[DFT-r2SCAN] beta-Ga₂O₃ in C2/m, #12, Sbᵢ diffusion, path: the lowest for long-range travel along one line, charge +3 (remark: a rival form or path lies close; not checked against measurements): migration energy Em at ΔV/V0 = -1.5% (hydrostatic) = 1.142 eV, migration energy Em at ΔV/V0 = +1.5% (hydrostatic) = 0.827 eV, migration energy at +2% biaxial strain in the (001) plane = 0.418 eV, hopping barrier at ε = -1% under uniaxial stress σ ∥ [100] = 1.117 eV, hopping barrier at ε = +1% under uniaxial stress σ ∥ [100] = 0.852 eV